DFT results

* tetragonal Mg2 Ni9 V1 in P4/mmm: r²SCAN magnetic moment at the V site -0.24 μ_B
* tetragonal ordered YTa₀.₅Nb₀.₅Ge in P4̄m2: r²SCAN magnetic moment at the Y site 0.23 μ_B, magnetic moment at the Ta site 0.05 μ_B, magnetic moment at the Nb site 0.06 μ_B
* monoclinic Ce1 Cr2 Na3 Se6 in C2/m: r²SCAN magnetic moment at the Ce site 0.98 μ_B, magnetic moment at the Cr site 3.02 μ_B
* orthorhombic Ag2 Ba1 Mn1 S4 in I222: r²SCAN magnetic moment at the Ag site -0.07 μ_B, magnetic moment at the Mn site 3.33 μ_B, magnetic moment at the S site -0.08 μ_B
* EuH2SiO4 in I-42d: r²SCAN magnetic moment at the Eu site 6.79 μ_B
* tetragonal As1 Ba1 Fe1 O1 in P4/nmm: r²SCAN magnetic moment at the O site 0.33 μ_B
* hexagonal Cl12 K5 V3 in P6̄2m: r2SCAN+U+rVV10 magnetic moment at the V site 2.27 μ_B
* monoclinic Li2 Pu1 S4 Sc1 in P2/m: r²SCAN magnetic moment at the Sc site 0.04 μ_B, magnetic moment at the Pu site 4.65 μ_B
* monoclinic Ni8 Rh2 Zn1 in C2/m: r²SCAN magnetic moment at the Rh site 0.77 μ_B, magnetic moment at the Zn site -0.04 μ_B
* orthorhombic C₄H₈O₈V in Aea2: r2SCAN+U+rVV10 magnetic moment at the V site 0.72 μ_B
* orthorhombic La1 Y8 in Fmm2: r²SCAN magnetic moment at the La site -0.07 μ_B
* hexagonal Au1 Ge1 Sr1 in P6₃/mmc: r²SCAN magnetic moment at the Au site 0.04 μ_B, magnetic moment at the Ge site 0.08 μ_B
* orthorhombic In5 Mn1 Pd6 in Cmmm: r²SCAN magnetic moment at the Mn site 4.27 μ_B
* hexagonal In2 Ni1 Y6 in P6̄2m: r²SCAN magnetic moment at the Ni site 0.11 μ_B, magnetic moment at the In site -0.08 μ_B
* 2H-NbSe₂ in P6₃/mmc: r2SCAN+rVV10 magnetic moment at the Nb site 0.53 μ_B
* tetragonal Cr1 O6 Rh1 Sb1 in P4₂nm: r2SCAN+U magnetic moment at the Cr site 2.30 μ_B, magnetic moment at the Rh site -0.39 μ_B